crystal & symmetry & method & work function φ [eV] \\
\hline
Pt$_{3}$BaKSb$_{3}$ (0001) & P-6 & r²SCAN+rVV10 & 2.15 \\